Simulation summary

* Hf3Ta2S2Se8 (space group Cm), neutral Ta vacancy (next to 1 S and 5 Se), 30-atom cell, from the pure elements: rev-vdW-DF2 (remark: doubtful: it includes the strain energy of another functional's geometry) formation energy E_f 3.38 eV